Computed values

Within DFT-PBEsol, Ga<sub>5</sub>Al<sub>3</sub>As<sub>7</sub>Sb (space group Pm, monoclinic) is found to have a theoretical largest E<sub>g</sub> near the Fermi energy of 0.306 eV and a theoretical HOMO-LUMO gap of 0.306 eV.

Ga4Mn2Y(101) surface (space group I4/mmm) (4.0 Å film) was studied in DFT-HSE06, where its magnetic moment equals 1.21 Bohr magnetons per atom.

In<sub>4</sub>PAs<sub>2</sub>Sb (space group I-42m, tetragonal) was studied in DFT-r2SCAN, where its a equals 6.174 Å, its lattice constant c equals 12.30 Å, its density equals 5.397 g/cm³, its average nearest-neighbour interatomic distance equals 2.621 Å and its minimum distance between any two atoms equals 2.570 Å.

A neutral Al interstitial in Ti3AlC (space group Cmcm) (30-atom cell) was studied in DFT-HSE06, where its density of states within about 0.4 eV of the Fermi energy equals 0.441 states/eV per atom.

A (11-20)-oriented surface of CoNi<sub>5</sub> (space group P-6m2, hexagonal) (d<sub>slab</sub> = 6.1 Å) was studied in DFT-PBEsol, where its magnetic moment equals 0.89 Bohr magnetons per atom.

A (110)-oriented surface of gadolinium niobate (space group C2/c, monoclinic) (d<sub>slab</sub> = 4.8 Å) was studied in DFT-r2SCAN, where its largest local magnetic moment (spin contribution) equals 6.892 μ_B.

Sb substituting for Te (site 2 of 2) in Pt3Se4Te2 (space group R3) (1 in 8) was studied in r2SCAN+D3(BJ), where its a equals 6.663 Å, its lattice constant c equals 15.33 Å, its avg. dopant–NN distance (3 neighbors) equals 2.652 Å and its volume change per atom equals -0.978 %.

Within DFT-HSE06, K<sub>2</sub>Rh<sub>2</sub>Se<sub>3</sub>S (space group Cm, monoclinic) is found to have a mean atomic volume of 22.2 Å³/atom.

Within DFT-HSE06, a neutral calcium interstitial (Ca<sub>i</sub>) in Ca<sub>3</sub>Au<sub>2</sub>Ga<sub>7</sub> (space group C2/m, monoclinic) (36-atom cell, μ<sub>i</sub> = μ<sub>i</sub>(pure element)) (remark: doubtful: it includes the strain energy of another functional's geometry) is found to have a formation energy E<sub>f</sub> of 2.08 eV.

Within DFT-PBEsol, cadmium substituting for niobium (Cd<sub>Nb</sub>) in A15 niobium-germanium (1 out of 24) is found to have a density of states within about 0.4 eV of the Fermi energy of 0.877 states/eV per atom.

A (100)-oriented surface of In<sub>3</sub>B<sub>2</sub>PAs<sub>4</sub> (space group Imm2, orthorhombic) (d<sub>slab</sub> = 7.6 Å) was studied in DFT (LDA), where its theoretical E<sub>gap</sub> equals 0.00 eV.

Within DFT-HSE06, Zn2TiSnO6 (space group R3) is found to have a mean atomic volume of 10.7 Å³/atom.

Within r2SCAN+D3(BJ), Ag<sub>2</sub>CdGeTe<sub>4</sub> (space group I-4, tetragonal) (remark: doubtful: it includes the strain energy of another functional's geometry) is found to have a heat of formation of -0.17 eV/atom.

NiInSn (space group F-43m, cubic) was studied in DFT-PBEsol, where its mean atomic volume equals 19.2 Å³/atom.

The (100) surface of CdGaNO (space group Pca21) (11.6 Å film) was studied in DFT-HSE06, where its theoretical min. direct gap equals 1.858 eV.

The neutral phosphorus vacancy (V<sub>P</sub>) (site 1 of 4) in InGa<sub>5</sub>P<sub>6</sub> (space group Pmm2, orthorhombic) (cell size N<sub>atoms</sub> = 24) was studied in r2SCAN0 (remark: doubtful), where its total spin moment m<sub>s</sub> of the cell equals 0.500 μ_B and its largest local magnetic moment (spin contribution) equals 0.095 μ_B.